Calculated properties

We ran PBE on the (010) surface of PdNiSi2 (Pmc21) (5.8 Å film) and found that its electron work function is 4.25 eV. When a (101̄0) slab of trigonal MgSn₂Br₆ (magnesium tin bromide) (#162) (film 12.3 angstroms in thickness) is calculated with PBEsol, the theoretical smallest direct gap is 2.078 eV.